Computed values

Compound, Symmetry, System, Method, Remark, Result
Ti₂AgNiAl₂, #187, -, DFT (LDA), -, "near-Fermi-level density of states (DOS, window half-width ≈ 0.2 eV) 0.883 states/eV per atom"
AgAuSn₈, #21, -, DFT-r2SCAN, -, "near-Fermi-level density of states (DOS, window half-width ≈ 0.2 eV) 0.428 states/eV per atom"
titanite-type CaGe₂O₅, #15, -, DFT-r2SCAN, -, lowest zone-center optical phonon frequency (negative if imaginary) 82.07 cm⁻¹; direction-averaged optical dielectric constant 3.536; n_∞ (orientational average) 1.880
PtNiSi₄, #166, -, DFT-PBEsol, -, enthalpy of formation -0.45 eV/atom
PdCuMg2, P4/mmm, -, DFT-PBEsol, doubtful, "near-Fermi-level density of states (DOS, window half-width ≈ 0.2 eV) 0.303 states/eV per atom; avg. Fermi velocity v_F 9.326 10⁵ m/s"
Sr₄Ta₂O₉, #176, -, DFT-HSE06, -, mass per unit volume 6.036 g/cm3; mean distance to the closest neighbouring atom 2.094 Å; a 5.882 Å; lattice constant c 15.72 Å; average first-shell bond length around the Sr site 2.521 Å
TaNbAu, #129, on the lattice of TaNbPd, DFT-r2SCAN, -, electron-phonon resistivity at 300 K 19.6 μΩ cm
KAuSe, #62, -, DFT-r2SCAN, -, direction-averaged optical dielectric constant 4.232; n_∞ (orientational average) 2.057